DFT results

With PBE0-D3(BJ) on r2SCAN+rVV10 geometries, we obtain for the reaction Si-N + H2O → Si-OH + H-N of one molecule with one Si-N bond in hydrogenated amorphous silicon carbonitride (SiCN:H) with 21% H (modelled as Si46N32C26H28) (at one 1.79 Å bond picked for a low transition state and for a low product, with the attacked Si bonded to 1 H and 3 N, and the leaving N to 3 Si at angles of 89° and 120° to the bond) (remark: not checked against measurements; the glass is a bond-switching model; this glass's gap and easiest reactions may be those of defects) a reactant complex energy with respect to the isolated molecule and the empty glass of -0.65 eV.
With r2SCAN+rVV10, we obtain for wurtzite GaN with 25% Zn and 8.33% W on the cation sublattice (zero pressure, one Ga32Zn12W4N48 SQS) (remark: the gap is narrow, which makes responses unsure) an effective polar phonon frequency for E ⊥ c of 475 1/cm and an effective polar phonon frequency along the c axis of 468 1/cm.
Calculations on gaseous InH2(OEt) (name: ethoxodihydridoindium) with binary-encounter-Bethe (BEB) theory on Hartree-Fock orbitals with an ωB97M-V threshold (remark: not checked against measurements) yield an electron-impact total ionization cross section (TICS) at 70 eV of 12.0 Å², an electron-impact total ionization cross section (TICS) at 100 eV of 11.9 Å², an electron-impact total ionization cross section (TICS) at 200 eV of 9.76 Å², an electron-impact total ionization cross section (TICS) at 500 eV of 5.95 Å² and an electron-impact total ionization cross section (TICS) at 1000 eV of 3.67 Å².
Calculations on B at the Σ7 (321)[-111] symmetric tilt grain boundary in fcc Rh (1.23 solute atoms per nm²) with r²SCAN (remark: this method missed its lab check) yield a minimum segregation energy over all sites, relative to the most stable bulk Rh site (negative if bound) of -1.07 eV.
With rev-vdW-DF2, we obtain for the band of the Si-O stretch of O bonded to Hf and Si (one mode per cell) at the reacting site after the step O-H* + Hf(NEtMe)4 → O-Hf(NEtMe)3* + HNEtMe on (101) surface of α-cristobalite SiO2 with 4.9 Q³ silanols/nm² (in-plane cell area of 1.6 nm²) (remark: not checked against measurements; the product may have lower forms) an absolute IR intensity A per cell (E-field perpendicular to the surface) of 6.9 km/mol.
With PBE0-D3(BJ)//ωB97X-D3(BJ), we obtain for dissociative electron attachment to gas-phase BClBr yielding Br⁻ and BCl (remark: not checked against measurements) a reaction threshold energy from thermochemistry at 0 K of -0.25 eV.
Calculations on tetragonal (P42/nmc) ZrO2 with Sr on 3.12% of the cation sites and compensating vacancies on 1.56% of the O sites (clamped to the polar phase's (001) plane at -3% biaxial strain, in its own lowest orientation, one quasi-random Zr31SrO63 cell) with PBEsol (remark: not checked against measurements) yield an ε_∞ (mean) of 5.51.
With scalar-relativistic ωB97M-V, we obtain for an isolated pair of neutral Mo and Tl atoms (lowest electronic state found, relative to the separate atoms) (remark: not checked against measurements) an interatomic potential at 0.9 Å of 451.3 eV and an interatomic potential at 1 Å of 283.1 eV.
Calculations on tin on the molybdenum sublattice at the γ_us configuration for (112) slip by 1/2[11-1] in molybdenum (space group Im-3m, no. 229) with RPBE on r2SCAN geometries (remark: not checked against measurements) yield a ΔE_seg (site adjacent to the fault plane, nearest position, negative = segregation favored) of -0.777 eV.
With HSE06-D3//r2SCAN+rVV10, we obtain for iPrOH adsorbed on 4H-SiC(0001), with one H on each top Si atom (molecular adsorbate, areal density 1.02 nm⁻²) (remark: not checked against measurements) an E_ads (negative for stable adsorption) of -0.30 eV.
With r²SCAN, we obtain for a Ga atom (bonded to 4 O; 3.94 Å from the defect) at interstitial H (charge -1; as H on metal; nearest metals In at 1.8 Å, In at 2.9 Å, Zn at 3.3 Å, In at 3.4 Å and Zn at 3.5 Å) in amorphous InGaZnO4 of low density (5.24 g/cm³) (remark: such values missed their lab check; a learned potential made the glass; usually not the lowest form at this charge) a quadrupole interaction constant C_Q of the ⁷¹Ga nucleus of 14.5 MHz and a η_Q of 0.39.
With r2SCAN+rVV10, we obtain for the antipolar Pbca phase of Hf0.5Zr0.5O2 with 6.25% Ti substitution on the cation sublattice (coherent with the (001) plane of the polar phase at +1% biaxial strain, in its own most stable orientation, one SQS supercell (Hf15Zr15Ti2O64)) (remark: not checked against measurements) a calculated VBM–CBM gap (counting any defect levels) of 3.4 eV.